Computed values

compound & symmetry & case & theory & remark & result \\
\hline
wurtzite GaN doped with Si (6.25% of cation sites), charge-compensated by cation vacancies (2.08% of cation sites) & - & stress-free, one quasi-random Ga44Si3N48 cell & r2SCAN+rVV10 & - & average Born effective charge of Ga perpendicular to the c axis 2.64 e; mean Born dynamical charge of Ga along [0001] or [001] (c axis) 2.77 e; average Born effective charge of Si perpendicular to the c axis 3.15 e; mean Born dynamical charge of Si along [0001] or [001] (c axis) 3.18 e; average Born effective charge of N perpendicular to the c axis -2.62 e; mean Born dynamical charge of N along [0001] or [001] (c axis) -2.74 e \\
Cu & Fm-3m & V(Cu)–Co(Cu) pair, in the lowest form on its migration path & PBEsol & a rival form or path lies close; this method missed its lab check & trace of the relaxation volume tensor -5.2 Å3 \\
Ca2GePd3 & R-3m & - & TASK & not checked against measurements & specific Sharvin conductance, (0001) plane 0.440 ×10¹⁵ S/m²; specific Sharvin conductance, (10-10) plane 0.315 ×10¹⁵ S/m²; specific Sharvin conductance, (11-20) plane 0.318 ×10¹⁵ S/m²; specific Sharvin conductance, (10-11) plane 0.332 ×10¹⁵ S/m²; mean ballistic G/A, averaged over all planes 0.369 ×10¹⁵ S/m² \\
amorphous InGaZnO_x (In/Ga/Zn molar ratio 1/1/4) & - & 11 non-hydroxyl O atoms (those within 4 Å of the defect) at interstitial H (charge -1; as a hydroxyl; nearest metals Ga at 2.5 Å, Zn at 2.6 Å, Zn at 2.6 Å, In at 2.6 Å and Zn at 2.7 Å) & r2SCAN & not checked against measurements; a learned potential made the glass; it may ionize in a larger cell; metals trap two of the electrons, and in HSE06 such forms are almost never as stable as charge +1; without the cell's charged background, about 0.2 eV higher per unit of positive charge & initial-state contribution to the mean oxygen 1s binding-energy shift from the same atoms in the absence of the defect -0.03 eV \\
IrGe & Pnma & r2SCAN structure, axes b < a < c & r2SCAN with spin–orbit coupling + Boltzmann transport with a constant mean free path & the same calculation in r2SCAN missed its lab check; so anisotropic that a polycrystal's value can lie far from the mean & n_H(295 K) from the magnitude of the mean Hall coefficient 3.25 ×10²² cm⁻³; ratio of Hall mobility to mean free path (in nm) at 295 K 1.62 cm2/V·s \\
(101) surface of α-cristobalite SiO2 with 4.9 Q³ silanols/nm² & - & band of the twist of CH2 bonded to C and Si (mixed with the rock of CH3 bonded to C; the lower in wavenumber of 2 such; one mode per cell) at the reacting site after the step O-H* + Si(nPr)Cl3 → O-Si(nPr)Cl2* + HCl, 1.6 nm² cell & PBEsol & not checked against measurements; the product may have lower forms & out-of-plane IR intensity per cell 1.5 km/mol \\
the gas-phase dissociative electron attachment e⁻ + ReO2(NH2) → ReO(NH2) + O⁻ & - & - & r2SCAN-D4//ωB97X-D3(BJ) & not checked against measurements & 0 K thermochemical limit for the reaction 5.98 eV \\
Ga2O3 (amorphous) & - & O atom (bonded to 3 Ga; 2.90 Å from the defect) at an O vacancy holding one H (charge +1; as H on metal; the missing O was bonded to 3 Ga; nearest metals Ga at 1.9 Å, Ga at 2.2 Å, Ga at 2.3 Å, Ga at 3.3 Å and Ga at 3.7 Å) & r2SCAN & not checked against measurements; a learned potential made the glass; without the cell's charged background, about 0.2 eV higher per unit of positive charge; with the core hole its sign may differ & O 1s binding energy shift without final-state effects, relative to the O average in the defect-free film -0.05 eV; initial-state oxygen 1s core-electron binding energy minus that of the same atom without the defect -0.33 eV \\
H3O⁺-mediated Si–C bond hydrolysis in Si(OSiH3)2(OH)–CH3 (low-k SiCOH cluster model) in aqueous solution & - & 3 further explicit waters, etchant at 1 mol/L, dissociative path & ωB97M-V/C-PCM//B3LYP-D4 & this method missed its lab check; probably too high, as the hydronium must stay beside the bond & Gibbs free energy of association of the separated reactants into the reactant complex at 25 °C 43.5 kJ/mol; Gibbs energy of the first transition state relative to the separated reactants (Si-C breaks and 3 H transfers, 25 °C) 193.2 kJ/mol; Gibbs energy of the first intermediate relative to the separated reactants (with the bond broken and nothing in its place, 25 °C) 175.6 kJ/mol; Gibbs energy of the second intermediate relative to the separated reactants (with the bond whole, 25 °C) 175.5 kJ/mol; free energy of the product complex with respect to the isolated reactants at 25 °C -44.2 kJ/mol \\
zinc–lead neutral-atom pair in isolation & - & lowest electronic state found, relative to the separate atoms & scalar-relativistic PBE0 & not checked against measurements; lacks spin-orbit coupling, which matters here & energy relative to the separated atoms at R = 1.1 Å 131.5 eV; energy relative to the separated atoms at R = 1.2 Å 83.43 eV; energy relative to the separated atoms at R = 1.3 Å 53.39 eV; energy relative to the separated atoms at R = 1.4 Å 34.42 eV; energy relative to the separated atoms at R = 1.5 Å 22.25 eV; energy relative to the separated atoms at R = 1.6 Å 14.35 eV \\
amorphous In-Ga-Zn oxide (In:Ga:Zn = 2:1:3) & - & Zn atom (bonded to 4 O; 2.33 Å from the defect) at interstitial H (charge +1; as a hydroxyl; nearest metals Zn at 2.3 Å, In at 2.3 Å, Zn at 2.4 Å, Ga at 2.7 Å and Zn at 3.0 Å) & LAK on r2SCAN geometries & such values missed their lab check; a learned potential made the glass & ⁶⁷Zn quadrupole coupling constant (C_Q) -14.1 MHz \\
the reaction hfac* + N2H4* → Hhfac* + NH2NH* on Ru(0001) & - & Hhfac: hexafluoroacetylacetone (enol), hfac: hexafluoroacetylacetonate & harmonic transition-state theory on r2SCAN+rVV10//rev-vdW-DF2 & the same calculation in rev-vdW-DF2 missed its lab check on barriers; a lower minimum lies just before the saddle & log10 of the site-normalized forward rate constant in s⁻¹ at unit coverages, 200 °C 9.2; log10 of the site-normalized forward rate constant in s⁻¹ at unit coverages, 300 °C 9.7; log10 of the site-normalized forward rate constant in s⁻¹ at unit coverages, 400 °C 10.1 \\
free-standing θ-Al2O3(-201) slab (C2/m) with 8 cation layers & - & indexed on a 11.8 × 2.9 × 5.6 Å cell, bare & one-shot HSE06 on r2SCAN+rVV10 orbitals and geometries & not checked against measurements & surface energy γ (mean of both faces) 1.26 J/m²; energy relative to the bulk α (corundum, R-3c) phase 247.6 meV per cation; energy of the crystal that it was cut from relative to the bulk α (corundum, R-3c) phase 45.1 meV per cation \\
wurtzite AlN co-doped with Ca (4.17% of cation sites) and Ti (4.17% of cation sites) & - & stress-free, one quasi-random Al44Ca2Ti2N48 cell, uniform polarization reversal through the layered hexagonal structure & r2SCAN & not checked against measurements & polarization switching barrier 211.5 meV per formula unit; energy difference between the reversed and initial states at fixed dopant positions 4.9 meV per formula unit; P_s along c (ΔP/2) 130.7 μC/cm2 \\
Ge2Ru2Y & I4/mmm & r2SCAN structure & r2SCAN with spin–orbit coupling & - & (ρ₀λ)_a, constant mean free path 19.1 ×10⁻¹⁶ Ω m²; resistivity–mean free path product for transport along c, constant-λ approximation 10.8 ×10⁻¹⁶ Ω m²; ρλ product (constant mean free path, from the direction-averaged conductivity) 15.2 ×10⁻¹⁶ Ω m² \\
S-site Se in free-standing 1T-ZrS2 single layer & - & - & rev-vdW-DF2 & not checked against measurements & formation energy of the neutral defect relative to solid Se and α-S 0.41 eV \\
Si(100)-(2×1), with one Cl on each dimer atom & - & etch step (*Si)2SnCl2 → the surface without it + SnCl2(g) (SnCl2 leaving; once the site has reacted with 1 Cl2; Sn in place of the reacting Si atom), 1.18 nm² cell & r2SCAN+rVV10 & includes the strain of a crowded layer & zero-point correction to the reaction energy (to the separated products) -0.08 eV \\
low-density amorphous structure of InGaZnO4 at 5.24 grams per cubic centimetre & - & In atom (bonded to 5 O; 3.54 Å from the defect) at interstitial H (charge -1; as H on metal; nearest metals Ga at 1.6 Å, In at 2.7 Å, Ga at 2.7 Å, Ga at 2.9 Å and Zn at 2.9 Å) & r2SCAN & such values missed their lab check, which had only other elements; a learned potential made the glass; usually not the lowest form at this charge; the sign means little, as η is near 1 & ¹¹⁵In quadrupolar coupling constant C_Q -87 MHz; EFG asymmetry parameter η 0.92 \\
B20 RuSi & - & O(Si) defect, with the pure elements as reservoirs & rev-vdW-DF2 with HSE06 band edges & an unsure finite-size correction; not checked against measurements & midgap formation energy 1.25 eV; most stable charge state with the Fermi level at midgap 0.00 e \\
ZrO2 (Pca2₁) doped with Ti at 6.25% of the cation sublattice & - & (001) film at -1% biaxial strain, one quasi-random Zr30Ti2O64 cell, uniform polarization reversal through the tetragonal structure & r2SCAN & the same calculation in r2SCAN+rVV10 missed its lab check; real films switch at far lower fields & intrinsic coercive field from the maximum slope of the switching path, forward 8.0 MV/cm; intrinsic E_c from the steepest slope of the path (backward) 10.8 MV/cm \\
reaction SnCl4(PH3)(g) + e⁻ → SnCl4⁺(g) + PH3(g) + 2e⁻ & - & - & B2GP-PLYP-D3(BJ)//ωB97X-D3(BJ) & not checked against measurements & 0 K thermochemical limit for the reaction 11.40 eV \\
Al(CH3CH(CH2)CH3)3 adsorbed on Al-terminated θ-CuAl2(001) & - & - & optB88-vdW//rev-vdW-DF2 & the same calculation in rev-vdW-DF2 missed its lab check; some starts fell apart, so it may be short-lived & energy of adsorption (negative = exothermic) -1.46 eV; formation energy (reference species: Al(s), CH4(g), H2(g)) 6.12 eV \\
gaseous SbMe2(NHMe) & - & - & PBE0-D3(BJ) & - & min. d(Sb-C) (central atom–ligand) 2.150 Å; maximum Sb-C distance between the central atom and its ligands 2.160 Å; distance from the central Sb to the ligand N atom 2.035 Å; intrinsic atomic orbital charge on the central Sb 0.88 e; Bader charge of the central Sb atom 1.26 e \\
aqueous [Ni(C2H7O7P2)(H2O)5]⁺ ion & - & octahedral, triplet, ligand bound by 1 phosphoryl O, protonated at alcohol O and phosphoryl O ×3; ligand, in any protonation state: 1-hydroxyethane-1,1-diphosphonate & ωB97M-V/SMD//B3LYP-D4 with no outer waters & - & Wiberg bond order from Ni to the ligand's phosphoryl O 0.19; smallest WBI between Ni and a coordinated water molecule 0.14; highest WBI among the Ni–H2O bonds 0.17 \\